Simulation summary

a-SnO<sub>2</sub>-In<sub>2</sub>O<sub>3</sub>-ZnO (21.2 mol% In<sub>2</sub>O<sub>3</sub> and 14.5 mol% ZnO, balance SnO<sub>2</sub>) | r2SCAN+rVV10 (remark: a learned potential made the glass) | density 6.674 g/cm³ | Young's modulus 120 GPa | mean coordination of the cations 5.66 | mean bond length 2.097 Å | formation energy -1.75 eV/atom
a-Al<sub>2</sub>O<sub>3</sub>-La<sub>2</sub>O<sub>3</sub>-MgO-TiO<sub>2</sub> (molar ratio 46:12.7:22.2:19) | r2SCAN+rVV10 (remark: a learned potential made the glass) | density 3.881 g/cm³ | Young's modulus 113 GPa | mean coordination of the cations 5.01 | mean bond length 2.015 Å | formation energy -3.30 eV/atom
a-Si<sub>0.86</sub>Ti<sub>0.09</sub>Y<sub>0.05</sub>O<sub>1.18</sub>N<sub>0.53</sub> | DFT-r2SCAN (remark: a learned potential made the glass) | calculated gap with tail states 2.04 eV
amorphous Sn67In22Si11 oxide | DFT-r2SCAN (remark: a learned potential made the glass) | static dielectric constant 13.5
Co<sub>72</sub>Si<sub>18</sub>Ta<sub>10</sub> metallic glass | DFT-r2SCAN (remark: a learned potential made the glass) | density 9.409 g/cm³ | mean coordination 12.4 | mean bond length 2.547 Å | formation energy -0.0990 eV/atom
a-In<sub>0.77</sub>Ga<sub>0.23</sub>O<sub>1.5</sub> | r2SCAN+rVV10 (remark: a learned potential made the glass) | density 6.605 g/cm³ | Young's modulus 107 GPa | mean coordination of the cations 5.45 | mean bond length 2.113 Å | formation energy -1.83 eV/atom
a-Si<sub>0.77</sub>Y<sub>0.18</sub>B<sub>0.05</sub>O<sub>0.88</sub>N<sub>0.67</sub> | r2SCAN with HSE06's shift (remark: a learned potential made the glass) | calculated Tauc gap 4.90 eV | refractive index at 633 nm 1.801
a-In<sub>2</sub>O<sub>3</sub>-SnO<sub>2</sub>-SiO<sub>2</sub>-Ga<sub>2</sub>O<sub>3</sub> (molar ratio 44:38.8:11.9:5.2) | r2SCAN with HSE06's shift (remark: a learned potential made the glass) | refractive index at 633 nm 2.030
a-Sb<sub>31</sub>S<sub>30</sub>As<sub>29</sub>Se<sub>10</sub> | r2SCAN with HSE06's shift (remark: a learned potential made the glass; this method failed a lab check: Tauc gap, between like materials) | calculated Tauc gap 1.10 eV
a-GeO<sub>2</sub>-SiO<sub>2</sub> (50 mol% SiO<sub>2</sub>, balance GeO<sub>2</sub>) | DFT-r2SCAN (remark: a learned potential made the glass) | static dielectric constant 4.60
amorphous La<sub>2</sub>O<sub>3</sub>-doped Al<sub>2</sub>O<sub>3</sub> (11 mol% La<sub>2</sub>O<sub>3</sub>) | r2SCAN+rVV10 (remark: a learned potential made the glass) | density 3.681 g/cm³ | Young's modulus 142 GPa | mean coordination of the cations 4.84 | mean bond length 1.925 Å | formation energy -3.29 eV/atom
Fe<sub>57</sub>Ni<sub>27</sub>Ta<sub>16</sub> metallic glass | DFT-r2SCAN (remark: a learned potential made the glass) | density 10.15 g/cm³ | mean coordination 12.7 | mean bond length 2.625 Å | formation energy 0.0554 eV/atom
a-Se<sub>49</sub>Ge<sub>23</sub>Te<sub>20</sub>Sb<sub>8</sub> | r2SCAN with HSE06's shift (remark: a learned potential made the glass; this method failed a lab check: Tauc gap, between like materials) | calculated Tauc gap 1.15 eV
a-Si<sub>0.33</sub>C<sub>0.08</sub>N<sub>0.29</sub>H<sub>0.3</sub> (mass density 2.342 g cm⁻³) | r2SCAN+rVV10 (remark: a learned potential made the glass) | Young's modulus 139 GPa | mean bond length 1.785 Å | formation energy -0.559 eV/atom | pressure -0.086 GPa
amorphous Ge19As15S66 | r2SCAN+rVV10 (remark: a learned potential made the glass) | density 2.760 g/cm³ | Young's modulus 12.9 GPa | mean coordination 2.53 | mean bond length 2.244 Å | formation energy -0.197 eV/atom
a-Al<sub>0.38</sub>Hf<sub>0.33</sub>Si<sub>0.29</sub>O<sub>1.68</sub>N<sub>0.09</sub> | DFT-r2SCAN (remark: a learned potential made the glass) | static dielectric constant 10.0